Computed values

* TiV$_{2}$O$_{4}$ (Cmmm, orthorhombic): r2SCAN+rVV10 magnetic moment 0.00 Bohr magnetons per atom
* weberite-type Sm$_{3}$TaO$_{7}$ (C222$_{1}$, orthorhombic): r2SCAN+rVV10 incompressibility 147 GPa
* Zr$_{5}$Se$_{8}$ (Cm, monoclinic): Meep, on r2SCAN+rVV10 WGP extinction ratio at 193 nm 23.5 dB, TM transmittance of the wire-grid polarizer at 193 nm 29 %
* LiCu2Se2 (P-4m2): DFT-r2SCAN formation energy per atom -0.53 eV atom⁻¹
* LiSn$_{4}$Te$_{7}$ (P-3m1, trigonal): r2SCAN+rVV10 shear modulus μ 14 GPa, Young's modulus E 37 GPa
* Y$_{4}$Ga$_{2}$O(010) surface (Cmce, orthorhombic): DFT-r2SCAN work function φ 2.95 eV
* Sc$_{4}$Zn (I4/mmm, tetragonal): DFT-PBEsol magnetic moment 0.00 Bohr magnetons per atom
* Cr3Si-type V$_{3}$Pt: DFT-r2SCAN formation energy per atom -0.49 eV atom⁻¹
* 1T-HfS$_{2}$(0001) surface: r2SCAN+rVV10 surface energy per unit area 0.16 J/m^2
* HfTe$_{4}$ (P4/mcc, tetragonal): r2SCAN+rVV10 incompressibility 33 GPa
* FeTi$_{2}$O$_{5}$ (Cmcm, orthorhombic): DFT-r2SCAN formation energy per atom -2.84 eV atom⁻¹
* Sr$_{4}$Pt$_{3}$Ag (Pmm2, orthorhombic): DFT-r2SCAN magnetic moment 0.00 Bohr magnetons per atom